hybrid DFT (HSE06) predicts that VReP<sub>2</sub> in P-3m1 (remark: without LO-TO splitting) has a maximum zone-center phonon frequency (no LO-TO splitting) of 475 cm-1.
DFT (r2SCAN) gives AgIn<sub>3</sub>As<sub>2</sub>S<sub>2</sub> in P-4m2 (remark: without LO-TO splitting) a maximum zone-center phonon frequency (no LO-TO splitting) of 288 cm-1.
DFT (r2SCAN) predicts that Ga3AlPAs3 in R3m (+2.4% biaxial strain in the (11-20) plane, other dimensions held) (remark: without LO-TO splitting) has a maximum zone-center phonon frequency (no LO-TO splitting) of 362 cm-1.
DFT (r2SCAN) predicts that Tl<sub>4</sub>As<sub>3</sub>Bi in P-43m (remark: without LO-TO splitting) has a maximum zone-center phonon frequency (no LO-TO splitting) of 170 cm-1.
DFT (r2SCAN) predicts that MgIn2SnAs4 in I-42m (+0.5% biaxial strain in the (001) plane) (remark: without LO-TO splitting) has a maximum zone-center phonon frequency (no LO-TO splitting) of 287 cm-1.
DFT (PBEsol) gives MnNi<sub>2</sub>Zn<sub>4</sub> in R-3m (remark: without LO-TO splitting) a maximum zone-center phonon frequency (no LO-TO splitting) of 265 cm-1.
DFT (PBEsol) predicts that AgAlSnS<sub>4</sub> in I-4 (remark: without LO-TO splitting) has a maximum zone-center phonon frequency (no LO-TO splitting) of 440 cm-1.
DFT (PBEsol) predicts that InAl4SbAs4 in R3m (-0.5% biaxial strain in the (11-20) plane) (remark: without LO-TO splitting) has a maximum zone-center phonon frequency (no LO-TO splitting) of 375 cm-1.